{"formula": "monoclinic CoPt2CrO4", "sg": "C2/m", "xc": "PBEsol", "a [Å]": 12.12, "lattice parameter b [Å]": 2.856, "unit-cell parameter c [Å]": 4.891, "density [g/cm^3]": 11.19, "average nearest-neighbour interatomic distance [Å]": 1.933, "interaxial angle β in the conventional cell [deg]": 98.00}
{"formula": "tetragonal LiAgO", "sg": "P4/mmm", "case": "at 2.5 GPa", "xc": "PBEsol", "a [Å]": 2.878, "unit-cell parameter c [Å]": 4.117, "density [g/cm^3]": 6.369, "average nearest-neighbour interatomic distance [Å]": 2.043, "average Li-site bond length (4 nearest neighbors) [Å]": 2.035}